First-principles data

formula; space group; case; method; result
TiCoAs; Pnma; Nb_{Ti}, 1 in 8; GGA-PBEsol; mean density of states in a window of roughly ±0.4 eV centred on EF 0.614 states/eV per atom
thiospinel NiCo₂S₄; -; neutral Vac_{S}, 28-atom cell; r²SCAN-L; mean density of states in a window of roughly ±0.4 eV centred on EF 0.668 states/eV per atom
Nb2WCo9; P4/mmm; Ta substituting for Nb, 1 in 8; r²SCAN; mean density of states in a window of roughly ±0.4 eV centred on EF 0.784 states/eV per atom
MgAu4Zn2Al; R-3m; -; vdW-DF2; mean density of states in a window of roughly ±0.4 eV centred on EF 0.264 states/eV per atom
BaPtGa3; C2/c; Li substituting for Ga (5-fold site), 1 in 18; GGA-PBEsol; mean density of states in a window of roughly ±0.4 eV centred on EF 0.461 states/eV per atom
Hf2Si; I4/mcm; Al substituting for Si, 1 in 8; r²SCAN; mean density of states in a window of roughly ±0.4 eV centred on EF 0.464 states/eV per atom
TiNb₅Mo₆; Immm; neutral Vac_{Mo} (next to 6 Nb and 2 Ti), 24-atom cell; GGA-PBEsol; mean density of states in a window of roughly ±0.4 eV centred on EF 0.924 states/eV per atom
Sr₈Cu₇Pd; Amm2; close pair; AM05; mean density of states in a window of roughly ±0.4 eV centred on EF 0.527 states/eV per atom
Hf₄SbAs₂P; P6̄m2; -; r²SCAN+D3(BJ)+SOC; mean density of states in a window of roughly ±0.4 eV centred on EF 0.280 states/eV per atom
Ti₃CN₂; P4/nmm; neutral Vac_{C}, 48-atom cell; HISS; mean density of states in a window of roughly ±0.4 eV centred on EF 0.269 states/eV per atom
Co₇Si; Fm3̄m; -; HSE; "mean density of states in a window of roughly ±0.4 eV centred on EF 0.252 states/eV per atom; electron spin polarization in an energy window around EF 7.95 %; maximum local spin moment 1.731 μB"
ZrMo₂VS₈; Pmm2; As_{S} (next to 2 Mo and 1 V), 1 in 16; HSE06+D3(BJ); mean density of states in a window of roughly ±0.4 eV centred on EF 0.354 states/eV per atom
MgHfBi; I4/mmm; Mo_{Hf}, 1 in 10; r²SCAN+SOC; mean density of states in a window of roughly ±0.4 eV centred on EF 0.407 states/eV per atom
Ta3WS6Se2; Imm2; Te substituting for Se, 1 in 4; r²SCAN+D3(BJ); mean density of states in a window of roughly ±0.4 eV centred on EF 0.458 states/eV per atom
CaPdNi₂; R3̄m; neutral Vac_{Ca} (6-fold site), 36-atom cell; HSE12; "mean density of states in a window of roughly ±0.4 eV centred on EF 0.255 states/eV per atom; electron spin polarization in an energy window around EF -18.92 %; total spin magnetic moment of the cell 15.11 μB; maximum local spin moment 0.978 μB"
Rh₅Sn; Cmmm; neutral Vac_{Sn}, 36-atom cell; GGA-PBEsol; mean density of states in a window of roughly ±0.4 eV centred on EF 1.276 states/eV per atom